monoclinic Mg2Na3O6Sb (#12) was studied in DFT (r2SCAN), where its bulk over shear modulus equals 1.40, its longitudinal sound speed equals 7.03 km/s, its transverse sound speed equals 4.25 km/s, its mean sound speed equals 4.70 km/s, its Debye temperature equals 629 K and its minimum lattice thermal conductivity equals 1.7 W/(m K).
CdGeN2 (I-42d) was studied in DFT (r2SCAN), where its bulk over shear modulus equals 2.21, its longitudinal sound speed equals 6.22 km/s, its transverse sound speed equals 3.30 km/s, its mean sound speed equals 3.69 km/s, its Debye temperature equals 467 K and its minimum lattice thermal conductivity equals 1.3 W/(m K).
Within DFT (r2SCAN), hexagonal CuNi3 (#194) (remark: metallic, and in good metals electrons carry most of the heat) is found to have a bulk over shear modulus of 2.48, a longitudinal sound speed of 5.83 km/s, a transverse sound speed of 2.99 km/s, a mean sound speed of 3.34 km/s, a Debye temperature of 451 K and a minimum lattice thermal conductivity of 1.3 W/(m K).
Y5Mg13Cu5 (Cmcm) was studied in DFT (r2SCAN) (remark: metallic, and in good metals electrons carry most of the heat), where its bulk over shear modulus equals 2.15, its longitudinal sound speed equals 4.89 km/s, its transverse sound speed equals 2.62 km/s, its mean sound speed equals 2.92 km/s, its Debye temperature equals 312 K and its minimum lattice thermal conductivity equals 0.72 W/(m K).
Within r2SCAN+rVV10, monoclinic Ba3Sb3Y (#15) is found to have a bulk over shear modulus of 1.70, a longitudinal sound speed of 3.44 km/s, a transverse sound speed of 1.97 km/s, a mean sound speed of 2.19 km/s, a Debye temperature of 193 K and a minimum lattice thermal conductivity of 0.36 W/(m K).
tetragonal CMgRuSc2 (#123) was studied in DFT (r2SCAN) (remark: metallic, and in good metals electrons carry most of the heat), where its bulk over shear modulus equals 1.58, its longitudinal sound speed equals 7.16 km/s, its transverse sound speed equals 4.19 km/s, its mean sound speed equals 4.65 km/s, its Debye temperature equals 541 K and its minimum lattice thermal conductivity equals 1.3 W/(m K).
Within r2SCAN+rVV10, triclinic NaSCN·2H2O (#2) is found to have a bulk over shear modulus of 2.77, a longitudinal sound speed of 4.18 km/s, a transverse sound speed of 2.06 km/s, a mean sound speed of 2.32 km/s, a Debye temperature of 299 K and a minimum lattice thermal conductivity of 0.87 W/(m K).
Within DFT (r2SCAN), CaNb3S6 (P6322) (remark: metallic, and in good metals electrons carry most of the heat) is found to have a bulk over shear modulus of 1.56, a longitudinal sound speed of 5.54 km/s, a transverse sound speed of 3.25 km/s, a mean sound speed of 3.61 km/s, a Debye temperature of 389 K and a minimum lattice thermal conductivity of 0.88 W/(m K).
Within DFT (r2SCAN), SrAgF6 (P-1) is found to have a bulk over shear modulus of 2.03, a longitudinal sound speed of 4.05 km/s, a transverse sound speed of 2.21 km/s, a mean sound speed of 2.46 km/s, a Debye temperature of 312 K and a minimum lattice thermal conductivity of 0.85 W/(m K).
Within r2SCAN+rVV10, triclinic FeC6H2O4N2·2H2O (#2) is found to have a bulk over shear modulus of 2.05, a longitudinal sound speed of 4.98 km/s, a transverse sound speed of 2.71 km/s, a mean sound speed of 3.02 km/s, a Debye temperature of 431 K and a minimum lattice thermal conductivity of 1.3 W/(m K).
Within r2SCAN+rVV10, monoclinic C4H8Br2CuN2O4 (#15) is found to have a bulk over shear modulus of 2.07, a longitudinal sound speed of 3.71 km/s, a transverse sound speed of 2.01 km/s, a mean sound speed of 2.25 km/s, a Debye temperature of 300 K and a minimum lattice thermal conductivity of 0.87 W/(m K).
hexagonal AlGd3MgS7 (#173) was studied in DFT (r2SCAN), where its bulk over shear modulus equals 1.62, its longitudinal sound speed equals 4.83 km/s, its transverse sound speed equals 2.81 km/s, its mean sound speed equals 3.11 km/s, its Debye temperature equals 334 K and its minimum lattice thermal conductivity equals 0.76 W/(m K).
Within DFT (r2SCAN), LaPt2Al4Si (P4/nmm) (remark: metallic, and in good metals electrons carry most of the heat) is found to have a bulk over shear modulus of 2.01, a longitudinal sound speed of 5.19 km/s, a transverse sound speed of 2.84 km/s, a mean sound speed of 3.17 km/s, a Debye temperature of 356 K and a minimum lattice thermal conductivity of 0.86 W/(m K).
Within r2SCAN+U+rVV10, monoclinic C4H16Mn2N2O14P2 (#14) is found to have a bulk over shear modulus of 2.14, a longitudinal sound speed of 5.05 km/s, a transverse sound speed of 2.71 km/s, a mean sound speed of 3.03 km/s, a Debye temperature of 436 K and a minimum lattice thermal conductivity of 1.4 W/(m K).
orthorhombic Fe2OS2Sr (#59) was studied in DFT (r2SCAN), where its bulk over shear modulus equals 1.89, its longitudinal sound speed equals 4.99 km/s, its transverse sound speed equals 2.78 km/s, its mean sound speed equals 3.10 km/s, its Debye temperature equals 347 K and its minimum lattice thermal conductivity equals 0.83 W/(m K).
Co8PdS8 (Fm-3m) was studied in DFT (r2SCAN) (remark: metallic, and in good metals electrons carry most of the heat), where its bulk over shear modulus equals 1.70, its longitudinal sound speed equals 5.34 km/s, its transverse sound speed equals 3.06 km/s, its mean sound speed equals 3.40 km/s, its Debye temperature equals 416 K and its minimum lattice thermal conductivity equals 1.1 W/(m K).
tetragonal CoMn2Ru (#123) was studied in DFT (r2SCAN) (remark: metallic, and in good metals electrons carry most of the heat), where its bulk over shear modulus equals 1.80, its longitudinal sound speed equals 6.16 km/s, its transverse sound speed equals 3.48 km/s, its mean sound speed equals 3.87 km/s, its Debye temperature equals 496 K and its minimum lattice thermal conductivity equals 1.4 W/(m K).
hexagonal Ag2FeZr6 (#189) was studied in DFT (r2SCAN) (remark: metallic, and in good metals electrons carry most of the heat), where its bulk over shear modulus equals 3.54, its longitudinal sound speed equals 4.37 km/s, its transverse sound speed equals 1.98 km/s, its mean sound speed equals 2.23 km/s, its Debye temperature equals 243 K and its minimum lattice thermal conductivity equals 0.62 W/(m K).
Within DFT (r2SCAN), orthorhombic As2MnRh (#26) (remark: metallic, and in good metals electrons carry most of the heat) is found to have a bulk over shear modulus of 1.64, a longitudinal sound speed of 4.57 km/s, a transverse sound speed of 2.65 km/s, a mean sound speed of 2.94 km/s, a Debye temperature of 348 K and a minimum lattice thermal conductivity of 0.87 W/(m K).
Within DFT (r2SCAN), orthorhombic O4SrTb2 (#62) is found to have a bulk over shear modulus of 1.76, a longitudinal sound speed of 5.23 km/s, a transverse sound speed of 2.97 km/s, a mean sound speed of 3.30 km/s, a Debye temperature of 401 K and a minimum lattice thermal conductivity of 1.0 W/(m K).
orthorhombic GaScTe3 (#62) was studied in r2SCAN+rVV10, where its bulk over shear modulus equals 1.68, its longitudinal sound speed equals 3.03 km/s, its transverse sound speed equals 1.74 km/s, its mean sound speed equals 1.94 km/s, its Debye temperature equals 182 K and its minimum lattice thermal conductivity equals 0.36 W/(m K).
Within DFT (r2SCAN), tetragonal La2N6SrTa2 (#139) is found to have a bulk over shear modulus of 1.79, a longitudinal sound speed of 5.55 km/s, a transverse sound speed of 3.14 km/s, a mean sound speed of 3.49 km/s, a Debye temperature of 418 K and a minimum lattice thermal conductivity of 1.1 W/(m K).
triclinic CaNiO7P2 (#2) was studied in r2SCAN+U, where its bulk over shear modulus equals 2.28, its longitudinal sound speed equals 6.26 km/s, its transverse sound speed equals 3.29 km/s, its mean sound speed equals 3.68 km/s, its Debye temperature equals 489 K and its minimum lattice thermal conductivity equals 1.4 W/(m K).
Within DFT (r2SCAN), orthorhombic LiMgO4V (#63) is found to have a bulk over shear modulus of 1.72, a longitudinal sound speed of 7.56 km/s, a transverse sound speed of 4.33 km/s, a mean sound speed of 4.81 km/s, a Debye temperature of 649 K and a minimum lattice thermal conductivity of 1.9 W/(m K).
Within DFT (r2SCAN), rhombohedral AuCoGe2 (#166) (remark: metallic, and in good metals electrons carry most of the heat) is found to have a bulk over shear modulus of 3.71, a longitudinal sound speed of 3.89 km/s, a transverse sound speed of 1.73 km/s, a mean sound speed of 1.95 km/s, a Debye temperature of 231 K and a minimum lattice thermal conductivity of 0.64 W/(m K).
Fe2(C2O4)(HPO4)2·2H2O (P-1) was studied in r2SCAN+U+rVV10, where its bulk over shear modulus equals 1.85, its longitudinal sound speed equals 5.26 km/s, its transverse sound speed equals 2.95 km/s, its mean sound speed equals 3.28 km/s, its Debye temperature equals 451 K and its minimum lattice thermal conductivity equals 1.3 W/(m K).
Within DFT (r2SCAN), PdAg2S (Cmcm) (remark: metallic, and in good metals electrons carry most of the heat) is found to have a bulk over shear modulus of 5.50, a longitudinal sound speed of 3.52 km/s, a transverse sound speed of 1.35 km/s, a mean sound speed of 1.53 km/s, a Debye temperature of 176 K and a minimum lattice thermal conductivity of 0.52 W/(m K).
cubic Ba2CaO6Os (#225) was studied in DFT (r2SCAN), where its bulk over shear modulus equals 2.03, its longitudinal sound speed equals 5.51 km/s, its transverse sound speed equals 3.00 km/s, its mean sound speed equals 3.35 km/s, its Debye temperature equals 407 K and its minimum lattice thermal conductivity equals 1.1 W/(m K).
NbFeNiRu (Pmmm) was studied in DFT (r2SCAN) (remark: metallic, and in good metals electrons carry most of the heat), where its bulk over shear modulus equals 2.39, its longitudinal sound speed equals 5.95 km/s, its transverse sound speed equals 3.08 km/s, its mean sound speed equals 3.45 km/s, its Debye temperature equals 433 K and its minimum lattice thermal conductivity equals 1.2 W/(m K).
tetragonal As2Ni9Ta (#123) was studied in DFT (r2SCAN) (remark: metallic, and in good metals electrons carry most of the heat), where its bulk over shear modulus equals 2.61, its longitudinal sound speed equals 5.49 km/s, its transverse sound speed equals 2.76 km/s, its mean sound speed equals 3.10 km/s, its Debye temperature equals 408 K and its minimum lattice thermal conductivity equals 1.2 W/(m K).
Within DFT (r2SCAN), trigonal Hg2S3Zn (#156) is found to have a bulk over shear modulus of 3.40, a longitudinal sound speed of 3.65 km/s, a transverse sound speed of 1.68 km/s, a mean sound speed of 1.89 km/s, a Debye temperature of 196 K and a minimum lattice thermal conductivity of 0.47 W/(m K).
Within DFT (r2SCAN), Mg2CdO3 (P-3m1) is found to have a bulk over shear modulus of 1.75, a longitudinal sound speed of 7.12 km/s, a transverse sound speed of 4.05 km/s, a mean sound speed of 4.51 km/s, a Debye temperature of 612 K and a minimum lattice thermal conductivity of 1.8 W/(m K).